Calculations on an O atom (neighbours Ga at 1.87 Å (which has 3 O), Ga at 1.88 Å (5 O), Ga at 1.98 Å (5 O); 3.06 Å from the defect) at an O vacancy (charge 0; the missing O was bonded to 3 Ga; nearest metals Ga at 1.4 Å, Ga at 1.6 Å, Ga at 2.0 Å, Zn at 3.4 Å and Ga at 3.5 Å) in amorphous Ga-Zn oxide (Ga:Zn = 2:1) with LAK on r2SCAN geometries (remark: such values missed their lab check; a learned potential made the glass) yield a ¹⁷O quadrupole coupling C_Q (eQV_zz/h) of 4.57 MHz and an asymmetry η_Q of the quadrupole coupling tensor of 0.59.

With HSE06 on r2SCAN geometries, we obtain for an O atom (bonded to 1 In and 2 Ga; 3.87 Å from the defect) at an O vacancy (charge 0; the missing O was bonded to 1 In and 2 Ga; nearest metals Ga at 1.8 Å, In at 1.8 Å, Ga at 2.6 Å, Ga at 3.3 Å and Ga at 3.3 Å) in amorphous In-Ga-Zn-O (In:Ga:Zn = 1:4:1) (remark: such values missed their lab check; a learned potential made the glass) a ¹⁷O quadrupole coupling C_Q (eQV_zz/h) of 6.03 MHz.

With HSE06 on r2SCAN geometries, we obtain for an O atom (of a hydroxyl; neighbours Zn at 1.95 Å (which has 4 O), Zn at 1.97 Å (4 O), Zn at 2.03 Å (4 O); H at 1.028 Å; 1.03 Å from the defect) at interstitial H (charge +1; as a hydroxyl; nearest metals Zn at 2.3 Å, Zn at 2.4 Å, Zn at 2.6 Å, Zn at 2.6 Å and Zn at 2.6 Å) in indium zinc oxide (amorphous, 1 In per 2 Zn) (remark: such values missed their lab check; a learned potential made the glass) a ¹⁷O quadrupole coupling C_Q (eQV_zz/h) of -3.40 MHz and an asymmetry η_Q of the quadrupole coupling tensor of 0.80.

Calculations on an O atom (bonded to 2 In and 1 Ga; 2.84 Å from the defect) at an O vacancy holding one H (charge +1; as H on metal; the missing O was bonded to 2 In and 2 Zn; nearest metals Zn at 2.0 Å, In at 2.1 Å, In at 2.1 Å, Ga at 3.7 Å and Ga at 3.7 Å) in amorphous In-Ga-Zn-O (In:Ga:Zn = 5:1:6) with HSE06 on r2SCAN geometries (remark: such values missed their lab check; a learned potential made the glass; includes a lasting rearrangement of the glass) yield a ¹⁷O quadrupole coupling C_Q (eQV_zz/h) of 4.70 MHz.

Calculations on an O atom (bonded to 1 Ga and 2 Zn; 3.77 Å from the defect) at an O vacancy holding one H (charge +1; as H on metal; the missing O was bonded to 1 Ga and 3 Zn; nearest metals Zn at 1.7 Å, Zn at 2.3 Å, Zn at 2.5 Å, Zn at 2.6 Å and Ga at 3.3 Å) in gallium zinc oxide (amorphous, 1 Ga per 2 Zn) with DFT (r2SCAN) (remark: such values missed their lab check; a learned potential made the glass; includes a lasting rearrangement of the glass) yield a ¹⁷O quadrupole coupling C_Q (eQV_zz/h) of 4.61 MHz and an asymmetry η_Q of the quadrupole coupling tensor of 0.47.

With HSE06 on r2SCAN geometries, we obtain for an O atom (bonded to 2 In and 2 Ga at 1.97 to 2.22 Å) in amorphous In-Ga-Zn-O (In:Ga:Zn = 2:3:1) (no defects, quench #5) (remark: such values missed their lab check; a learned potential made the glass) a ¹⁷O quadrupole coupling C_Q (eQV_zz/h) of 2.70 MHz.

With HSE06 on r2SCAN geometries, we obtain for an O atom (bonded to 1 In and 2 Ga at 1.86 to 2.04 Å) in indium gallium oxide (amorphous, 1 In per 5 Ga) (no defects, quench #7) (remark: such values missed their lab check; a learned potential made the glass) a ¹⁷O quadrupole coupling C_Q (eQV_zz/h) of 5.41 MHz.

Calculations on an O atom (bonded to 2 Ga and 1 Zn; 2.94 Å from the defect) at an O vacancy holding one H (charge -1; as H on metal; the missing O was bonded to 3 Ga; nearest metals Ga at 1.8 Å, Ga at 1.8 Å, Ga at 1.9 Å, Zn at 3.6 Å and Ga at 3.6 Å) in gallium zinc oxide (amorphous, 5 Ga per 1 Zn) with HSE06 on r2SCAN geometries (remark: such values missed their lab check; a learned potential made the glass; metals trap two of the electrons) yield a ¹⁷O quadrupole coupling C_Q (eQV_zz/h) of 5.80 MHz.

Calculations on an O atom (bonded to 3 In; 2.95 Å from the defect) at interstitial H (charge -1; as H on metal; nearest metals Zn at 1.7 Å, In at 1.8 Å, In at 2.6 Å, In at 3.3 Å and Ga at 3.7 Å) in amorphous In-Ga-Zn-O (In:Ga:Zn = 3:2:1) with LAK on r2SCAN geometries (remark: such values missed their lab check; a learned potential made the glass; usually not the lowest form at this charge) yield a ¹⁷O quadrupole coupling C_Q (eQV_zz/h) of 3.95 MHz.

Calculations on an O atom (bonded to 2 Ga and 2 Zn at 1.88 to 2.18 Å) in gallium zinc oxide (amorphous, 1 Ga per 5 Zn) (no defects, quench #4) with DFT (r2SCAN) (remark: such values missed their lab check; a learned potential made the glass; the sign means little, as η is near 1) yield a ¹⁷O quadrupole coupling C_Q (eQV_zz/h) of -2.50 MHz and an asymmetry η_Q of the quadrupole coupling tensor of 0.99.

With DFT (r2SCAN), we obtain for an O atom (bonded to 3 In and 1 Zn; 3.74 Å from the defect) at an O vacancy holding two H (charge 0; as two H on metals; the missing O was bonded to 2 In and 1 Ga; nearest metals In at 1.8 Å, In at 2.1 Å, Ga at 2.9 Å, In at 3.2 Å and In at 3.5 Å) in amorphous In-Ga-Zn-O (In:Ga:Zn = 10:1:1) (remark: such values missed their lab check; a learned potential made the glass) a ¹⁷O quadrupole coupling C_Q (eQV_zz/h) of 2.40 MHz and an asymmetry η_Q of the quadrupole coupling tensor of 0.31.

With HSE06 on r2SCAN geometries, we obtain for an O atom (bonded to 1 In, 1 Ga and 1 Zn; 3.96 Å from the defect) at interstitial H (charge +1; as a hydroxyl; nearest metals Zn at 2.4 Å, Zn at 2.5 Å, Zn at 2.6 Å, Ga at 2.9 Å and Zn at 3.2 Å) in amorphous In-Ga-Zn oxide (In:Ga:Zn = 2:1:3) (remark: such values missed their lab check; a learned potential made the glass; includes a lasting rearrangement of the glass) a ¹⁷O quadrupole coupling C_Q (eQV_zz/h) of 6.19 MHz.

Calculations on an O atom (bonded to 3 In and 1 Ga; 3.26 Å from the defect) at an O vacancy with one H 2.2 Å away (charge -1; as H on metal; the missing O was bonded to 2 In and 1 Zn; the metals nearest to the vacant site are In at 1.6 Å, Zn at 1.7 Å, In at 2.4 Å, Ga at 3.3 Å and In at 3.5 Å) in amorphous In-Ga-Zn-O (In:Ga:Zn = 3:1:1) with HSE06 on r2SCAN geometries (remark: such values missed their lab check; a learned potential made the glass; it may ionize in a larger cell; metals trap two of the electrons, and in HSE06 such forms are almost never as stable as charge +1) yield a ¹⁷O quadrupole coupling C_Q (eQV_zz/h) of -2.08 MHz.

With DFT (r2SCAN), we obtain for an O atom (bonded to 2 In and 1 Zn; to 3 In and 1 Zn without the defect; 3.37 Å from the defect) at an O vacancy (charge +2; the missing O was bonded to 1 In and 2 Ga; nearest metals Ga at 1.7 Å, Ga at 2.2 Å, In at 2.3 Å, Zn at 3.1 Å and In at 3.3 Å) in amorphous In-Ga-Zn-O (In:Ga:Zn = 2:1:1) (remark: such values missed their lab check; a learned potential made the glass; includes a lasting rearrangement of the glass) a ¹⁷O quadrupole coupling C_Q (eQV_zz/h) of 3.15 MHz and an asymmetry η_Q of the quadrupole coupling tensor of 0.58.

Calculations on an O atom (bonded to 1 Ga and 2 Zn; 2.88 Å from the defect) at an O vacancy holding two H (charge 0; as two H on metals; the missing O was bonded to 1 In and 3 Zn; nearest metals Zn at 1.8 Å, In at 1.9 Å, Zn at 2.0 Å, Zn at 3.2 Å and Zn at 3.2 Å) in InGaZnO4 (amorphous, low density, 4.75 g/cm³) with LAK on r2SCAN geometries (remark: such values missed their lab check; a learned potential made the glass; includes a lasting rearrangement of the glass) yield a ¹⁷O quadrupole coupling C_Q (eQV_zz/h) of 4.67 MHz.

Calculations on an O atom (bonded to 4 In; 3.02 Å from the defect) at interstitial H (charge -1; as a hydroxyl; nearest metals Zn at 2.4 Å, In at 2.6 Å, In at 2.6 Å, In at 2.7 Å and In at 2.9 Å) in indium zinc oxide (amorphous, 5 In per 1 Zn) with HSE06 on r2SCAN geometries (remark: such values missed their lab check; a learned potential made the glass; metals trap two of the electrons, and in HSE06 such forms are almost never as stable as charge +1; includes a lasting rearrangement of the glass) yield a ¹⁷O quadrupole coupling C_Q (eQV_zz/h) of 2.77 MHz.